Calculated properties

At the ωB97M-V/SMD//B3LYP-D4 with 12 explicit outer waters and a learned potential's vibrations level, the aqueous conversion of [Sn(NH3)2(OH)(H2O)]⁺ (seesaw, singlet) to [Sn(NH3)2(OH)]⁺ (trigonal pyramidal, singlet) (balanced by liquid water) (remark: not checked against measurements; unsure by about 10 kJ/mol) shows a standard ΔG at 25 °C of 16.0 kJ mol⁻¹.
At the r2SCAN-D4/SMD//B3LYP-D4 with no outer waters level, the aqueous conversion of [Ni(C2H4NO2)2(H2O)2] (octahedral, triplet, ligand bound by 2 amine N and 2 carboxyl O) to [Ni(C2H4NO2)2] (square planar, singlet, ligand bound by 2 amine N and 2 carboxyl O) (balanced by liquid water; ligand, in any protonation state: glycinate) (remark: not checked against measurements) shows a standard ΔG at 25 °C of 29.2 kJ mol⁻¹.
At the PBE0-D3(BJ)/SMD//B3LYP-D4 with no outer waters level, the aqueous conversion of [In(S2O3)(H2O)5]⁺ (octahedral, singlet, ligand bound by 1 S) to [In(S2O3)(H2O)6]⁺ (pentagonal bipyramidal, singlet, ligand bound by 1 S) (balanced by liquid water; ligand, in any protonation state: thiosulfate) (remark: not checked against measurements) shows a standard ΔG at 25 °C of 26.7 kJ mol⁻¹.
According to r2SCAN-D4/SMD//B3LYP-D4 with no outer waters, the aqueous conversion of [Co(HPO4)(H2O)5]⁺ (octahedral, singlet, ligand bound by 1 phosphoryl O, protonated at phosphoryl O) to [Co(H2PO4)(OH)(H2O)4]⁺ (octahedral, singlet, ligand bound by 1 phosphoryl O, protonated at phosphoryl O ×2) (balanced by liquid water; ligand, in any protonation state: phosphate) (remark: not checked against measurements) has a standard ΔG at 25 °C of -9.8 kJ mol⁻¹.
At the LC-ωPBE-D3(BJ)/SMD//B3LYP-D4 with no outer waters level, the aqueous conversion of [Ta(C2H3O2)2(OH)3] (distorted pentagonal bipyramidal, singlet, ligand bound by 4 carboxyl O) to [Ta(C2H3O2)(C2H4O2)(OH)4] (octahedral, singlet, ligand bound by 2 carboxyl O, protonated at carboxyl O) (balanced by liquid water; ligand, in any protonation state: acetate) (remark: not checked against measurements) shows a standard ΔG at 25 °C of 16.6 kJ mol⁻¹.
At the ωB97M-V/SMD//B3LYP-D4 with no outer waters level, the aqueous conversion of [VO2(H2PO4)(H2O)3] (distorted octahedral, singlet, ligand bound by 1 phosphoryl O, protonated at phosphoryl O ×2) to [VO2(H2PO4)(H2O)2] (trigonal bipyramidal, singlet, ligand bound by 1 phosphoryl O, protonated at phosphoryl O ×2) (balanced by liquid water; ligand, in any protonation state: phosphate) (remark: not checked against measurements) shows a standard ΔG at 25 °C of -10.1 kJ mol⁻¹.
According to r2SCAN-D4/SMD//B3LYP-D4 with no outer waters, the aqueous conversion of [Ti(C6H5O)(OH)3(H2O)] (distorted trigonal bipyramidal, singlet, ligand bound by 1 phenolic O) to [Ti(C6H6O)(OH)4] (trigonal bipyramidal, singlet, ligand bound by 1 phenolic OH) (balanced by liquid water; ligand, in any protonation state: phenolate) (remark: not checked against measurements) has a standard ΔG at 25 °C of 20.0 kJ mol⁻¹.
At the PBE0-D3(BJ)/SMD//B3LYP-D4 with no outer waters level, the aqueous conversion of [Ru(C6H4O2)2(H2O)2]⁻ (octahedral, doublet, ligand bound by 4 phenolic O) to [Ru(C6H4O2)(C6H5O2)(OH)(H2O)2]⁻ (octahedral, doublet, ligand bound by 3 phenolic O, protonated at phenolic O) (balanced by liquid water; ligand, in any protonation state: catecholate) (remark: not checked against measurements) shows a standard ΔG at 25 °C of 28.3 kJ mol⁻¹.
According to LC-ωPBE-D3(BJ)/SMD//B3LYP-D4 with no outer waters, the aqueous conversion of [Ni(C2H4NO2)(H2O)4]⁺ (octahedral, triplet, ligand bound by 1 O on N and 1 carbonyl O, protonated at amide N) to [Ni(C2H4NO2)(H2O)3]⁺ (square pyramidal, triplet, ligand bound by 1 O on N and 1 carbonyl O, protonated at amide N) (balanced by liquid water; ligand, in any protonation state: acetohydroxamate) (remark: not checked against measurements; a structure keeps a stray imaginary mode) has a standard ΔG at 25 °C of 14.9 kJ mol⁻¹.
At the LC-ωPBE-D3(BJ)/SMD//B3LYP-D4 with no outer waters level, the aqueous conversion of [Cd(C6H5N3)(H2O)5]²⁺ (octahedral, singlet, ligand bound by 1 ring N, protonated at ring N) to [Cd(C6H5N3)(H2O)6]²⁺ (pentagonal bipyramidal, singlet, ligand bound by 1 ring N, protonated at ring N) (balanced by liquid water; ligand, in any protonation state: benzotriazole) (remark: not checked against measurements) shows a standard ΔG at 25 °C of 21.1 kJ mol⁻¹.
According to LC-ωPBE-D3(BJ)/SMD//B3LYP-D4 with no outer waters, the aqueous conversion of [NiCl2(OH)(H2O)3]⁻ (octahedral, triplet) to [NiCl2(OH)(H2O)2]⁻ (square pyramidal, triplet) (balanced by liquid water) (remark: not checked against measurements) has a standard ΔG at 25 °C of -3.6 kJ mol⁻¹.
At the r2SCAN-D4/SMD//B3LYP-D4 with no outer waters level, the aqueous conversion of [MoO2F(OH)3]³⁻ (distorted octahedral, doublet) to [MoO3F(OH)]³⁻ (trigonal bipyramidal, doublet) (balanced by liquid water) (remark: not checked against measurements) shows a standard ΔG at 25 °C of 20.4 kJ mol⁻¹.
According to r2SCAN-D4/SMD//B3LYP-D4 with no outer waters, the aqueous conversion of [Al(HSO3)(OH)(H2O)4]⁺ (octahedral, singlet, ligand bound by 1 O, protonated at O) to [Al(SO3)(H2O)5]⁺ (octahedral, singlet, ligand bound by 1 O) (balanced by liquid water; ligand, in any protonation state: sulfite) (remark: not checked against measurements) has a standard ΔG at 25 °C of -0.9 kJ mol⁻¹.
At the LC-ωPBE-D3(BJ)/SMD//B3LYP-D4 with no outer waters level, the aqueous conversion of [MoO2(H2PO4)(OH)(H2O)2] (distorted octahedral, singlet, ligand bound by 1 phosphoryl O, protonated at phosphoryl O ×2) to [MoO2(H2PO4)(OH)(H2O)] (trigonal bipyramidal, singlet, ligand bound by 1 phosphoryl O, protonated at phosphoryl O ×2) (balanced by liquid water; ligand, in any protonation state: phosphate) (remark: not checked against measurements) shows a standard ΔG at 25 °C of -1.0 kJ mol⁻¹.
According to ωB97M-V/SMD//B3LYP-D4 with 12 explicit outer waters and a learned potential's vibrations, the aqueous conversion of [In(C2H8N2)2(H2O)2]³⁺ (octahedral, singlet, ligand bound by 4 amine N) to [In(C2H8N2)(C2H9N2)(OH)(H2O)2]³⁺ (octahedral, singlet, ligand bound by 3 amine N, protonated at amine N) (balanced by liquid water; ligand, in any protonation state: ethylenediamine) (remark: not checked against measurements; unsure by about 10 kJ/mol) has a standard ΔG at 25 °C of 11.0 kJ mol⁻¹.
According to PBE0-D3(BJ)/SMD//B3LYP-D4 with no outer waters, the aqueous conversion of [Co(C2H4O7P2)(H2O)3]⁻ (octahedral, quintet, ligand bound by 1 alcohol O and 2 phosphoryl O, protonated at phosphoryl O) to [Co(C2H5O7P2)(OH)(H2O)3]⁻ (octahedral, singlet, ligand bound by 2 phosphoryl O, protonated at alcohol O and phosphoryl O) (balanced by liquid water; ligand, in any protonation state: 1-hydroxyethane-1,1-diphosphonate) (remark: not checked against measurements; a ligand is largely a radical, so the oxidation state is only formal) has a standard ΔG at 25 °C of 59.6 kJ mol⁻¹.
At the ωB97M-V/SMD//B3LYP-D4 with 12 explicit outer waters and a learned potential's vibrations level, the aqueous conversion of [WO(OH)3(H2O)2] (octahedral, doublet) to [WO(OH)3(H2O)] (trigonal bipyramidal, doublet) (balanced by liquid water) (remark: not checked against measurements; unsure by about 10 kJ/mol) shows a standard ΔG at 25 °C of 18.0 kJ mol⁻¹.
According to ωB97M-V/SMD//B3LYP-D4 with 12 explicit outer waters and a learned potential's vibrations, the aqueous conversion of [ZrF(H2O)7]³⁺ (square antiprismatic, singlet) to [ZrF(H2O)8]³⁺ (tricapped trigonal prismatic, singlet) (balanced by liquid water) (remark: not checked against measurements; unsure by about 10 kJ/mol) has a standard ΔG at 25 °C of 39.0 kJ mol⁻¹.
According to ωB97M-V/SMD//B3LYP-D4 with 12 explicit outer waters and a learned potential's vibrations, the aqueous conversion of [LaF3(OH)(H2O)3]⁻ (capped octahedral, singlet) to [LaF3(OH)(H2O)]⁻ (trigonal bipyramidal, singlet) (balanced by liquid water) (remark: not checked against measurements; unsure by about 10 kJ/mol) has a standard ΔG at 25 °C of 24.0 kJ mol⁻¹.
At the LC-ωPBE-D3(BJ)/SMD//B3LYP-D4 with no outer waters level, the aqueous conversion of [W(OH)5(H2O)]⁻ (distorted octahedral, triplet) to [W(OH)5]⁻ (trigonal bipyramidal, triplet) (balanced by liquid water) (remark: not checked against measurements) shows a standard ΔG at 25 °C of -5.3 kJ mol⁻¹.
At the LC-ωPBE-D3(BJ)/SMD//B3LYP-D4 with no outer waters level, the aqueous conversion of [Y(HO2)3(H2O)3] (roughly capped square antiprismatic, singlet, ligand bound by 3 O and 3 OH, protonated at coordinated O ×3) to [Y(HO2)3(H2O)2] (dodecahedral, singlet, ligand bound by 3 O and 3 OH, protonated at coordinated O ×3) (balanced by liquid water; ligand, in any protonation state: peroxide) (remark: not checked against measurements) shows a standard ΔG at 25 °C of 4.0 kJ mol⁻¹.
According to PBE0-D3(BJ)/SMD//B3LYP-D4 with no outer waters, the aqueous conversion of [Ce(C2HO4)(H2O)7]²⁺ (capped square antiprismatic, doublet, ligand bound by 2 carboxyl O, protonated at carboxyl O) to [Ce(C2HO4)(H2O)6]²⁺ (dodecahedral, doublet, ligand bound by 2 carboxyl O, protonated at carboxyl O) (balanced by liquid water; ligand, in any protonation state: oxalate) (remark: not checked against measurements) has a standard ΔG at 25 °C of -10.5 kJ mol⁻¹.
At the ωB97M-V/SMD//B3LYP-D4 with no outer waters level, the aqueous conversion of [Ga(N2H5)(OH)(H2O)4]³⁺ (octahedral, singlet, ligand bound by 1 amine N, protonated at amine N) to [Ga(N2H4)(H2O)5]³⁺ (octahedral, singlet, ligand bound by 1 amine N) (balanced by liquid water; ligand, in any protonation state: hydrazine) (remark: not checked against measurements) shows a standard ΔG at 25 °C of 5.0 kJ mol⁻¹.
At the r2SCAN-D4/SMD//B3LYP-D4 with no outer waters level, the aqueous conversion of [Co(C2H4NO2)(OH)(H2O)3] (octahedral, quartet, ligand bound by 1 amine N and 1 carboxyl O) to [Co(C2H4NO2)(OH)(H2O)2] (trigonal bipyramidal, quartet, ligand bound by 1 amine N and 1 carboxyl O) (balanced by liquid water; ligand, in any protonation state: glycinate) (remark: not checked against measurements) shows a standard ΔG at 25 °C of -1.7 kJ mol⁻¹.